Simulation summary

At the rev-vdW-DF2 level, the reaction of adsorbed Ti(CH3)Cl3 with adsorbed H to form adsorbed TiCl3 and adsorbed CH4 on the Al-terminated (110) facet of Al3Ti (remark: the barrier may be far too high, as the path may not begin at the reactant's lowest pose) shows a Ti-C distance in the transition state (breaking bond) of 2.29 Å, a C-H distance in the transition state (forming bond) of 1.54 Å, a magnitude of the transition state's imaginary frequency (rigid slab) of 866 cm-1, a net Bader charge on the adsorbate in the transition state of -1.63 e and a zero-point correction to the forward barrier of -0.01 eV.

At the rev-vdW-DF2 level, the reaction Ti(N(CH3)2)3(Cp)* → Ti(N(CH3)2)3* + (Cp)* on Si/Ti-terminated C54-TiSi2(131) (axes a < b < c) shows a Ti-C distance in the transition state (breaking bond) of 2.96 Å, a magnitude of the transition state's imaginary frequency (rigid slab) of 44 cm-1, a net Bader charge on the adsorbate in the transition state of -0.35 e and a zero-point correction to the forward barrier of 0.01 eV.